Simulation summary

Al4PN2Sb (P-4m2) by r²SCAN+SOC => density of states within about 0.2 eV of the Fermi level 0.198 states/eV per atom
HfZrTa2V4Ge4 (#107) by MACE-MPA-0 (machine-learned potential) => shear modulus (Hill average) 66.64 GPa, Young's modulus (Hill average) 177.7 GPa, highest zone-centre vibration of the computed cell 293.4 cm⁻¹, energy of mixing from HfTaV2Ge2 and ZrTaV2Ge2 in the P4mm structure -0.576 meV/atom, Poisson's ratio (Hill average) 0.333, longitudinal speed of sound in a polycrystal 5.225 km/s
AgInAt4 (#82) by DFT (r2SCAN) => volume 46.2 Å³/atom
Na2CaCd2Te4 (C2/m) by r²SCAN+SOC (remark: doubtful: it includes the strain energy of another functional's geometry) => formation energy -0.99 eV/atom
AuAg2Zn (P4/mmm) by DFT (PBEsol) => volume 16.0 Å³/atom
ZrGeO4 (I41md), on the lattice of ZrPbO4 by evGW0@r²SCAN => calculated band gap 2.57 eV
Mo8CrW (P-1) by DFT (PBEsol) => lowest optical phonon at the zone centre (negative if imaginary) 137.0 cm⁻¹
AgLaZnIn2 (#107) by DFT (PBEsol) => lowest optical phonon at the zone centre (negative if imaginary) 68.43 cm⁻¹, resistivity from phonons at 300 K (in the basal plane) 19.82 μΩ cm, resistivity from phonons at 300 K (along c) 32.95 μΩ cm, electron-phonon coupling constant λ 0.460, electrons' mean free path at 300 K 6.653 nm
B3PAsSb (P3m1), -2.25% biaxial strain in the (0001) plane by DFT (r2SCAN) => lowest optical phonon at the zone centre (negative if imaginary) 107.8 cm⁻¹, mean lattice thermal conductivity at 300 K 240.1 W/(m K), lattice thermal conductivity across the c axis at 300 K 299.5 W/(m K), lattice thermal conductivity along the c axis at 300 K 121.4 W/(m K), mean lattice thermal conductivity at 300 K with a single isotope of each element 286.7 W/(m K)
Ta2Ni3Ir (R-3m) by DFT-LDA (remark: doubtful: the average over energy may be far from the value at the Fermi level itself, and can even change the other way) => density of states within about 0.2 eV of the Fermi level 1.048 states/eV per atom
CsScS2 (#166) by PET-MAD-S 1.6 (machine-learned potential) => shear modulus (Hill average) 28.78 GPa, Young's modulus (Hill average) 72.33 GPa, elastic constant C11 91.44 GPa, elastic constant C12 27.07 GPa, elastic constant C13 25.51 GPa, elastic constant C33 107.9 GPa
wurtzite beryllium selenide, +3% biaxial strain in the (11-20) plane by DFT (PBEsol) => calculated smallest direct gap 3.585 eV [observed: unstrained BeSe (zincblende, F-43m): smallest direct gap 5.5 eV (direct gap at zone centre)]
zircon-type lutetium orthovanadate, +1.2% uniaxial strain along [001] by DFT (PBEsol) => static dielectric constant 12.7
Sr3NF3 (Pm-3m) by DFT (PBEsol) (remark: doubtful) => static dielectric constant 15.1
HfSiC2 (#26), -3.6% biaxial strain in the (001) plane, other dimensions held by B3LYP => calculated band gap 1.18 eV
Au2AgIn (#119) by LDA (VWN) => calculated band gap 0.00 eV
NaK2OCl (P4/mbm) by DSH => calculated band gap 4.94 eV
Mg3Pt2Au (#123) by OFR2 => volume 15.8 Å³/atom
Mg4ZnTe5 (#160) by PET-MAD-S 1.6 (machine-learned potential) => shear modulus (Hill average) 14.21 GPa, Young's modulus (Hill average) 37.75 GPa, elastic constant C11 59.64 GPa, elastic constant C12 26.56 GPa, elastic constant C13 22.84 GPa, elastic constant C33 66.20 GPa
RuCu8 (#139) by r²SCAN+SOC => density of states within about 0.2 eV of the Fermi level 0.649 states/eV per atom
BeCd2S2Se (#119) by EV93 => electron effective mass 0.22 m_e
SrCuF4 (#140) by DFT (PBEsol) (remark: without LO-TO splitting) => highest zone-center phonon 486 cm-1
Li3ClIBr (Cc) by DFT (PBEsol) => static dielectric constant 5.0
Cd2Mg3ZnS6 (#1) by r²SCAN0 => calculated band gap 4.34 eV